| Crystal | System | Method | Remark | Result |
|---|---|---|---|---|
| bare NiSi(010), in the setting Pnma, whose b is the shortest axis | etch step Cl2(g) → Cl (on 1 Si) + Cl (on 2 Ni) (Cl2 breaking its Cl-Cl bond), 1.13 nm² cell | RPBE//r2SCAN+rVV10 | not checked against measurements; the surface is metastable, as it has a lower form | reaction energy relative to the separated reactants -3.39 eV |
| reaction cyclo[CCHCH2CHCHCHCHCH]* → CHCHCHCHCHCH2CHC* on Al-terminated θ-CuAl2(001) | - | optB88-vdW//rev-vdW-DF2 | not checked against measurements | reaction energy at infinite separation of the adsorbed species -0.45 eV |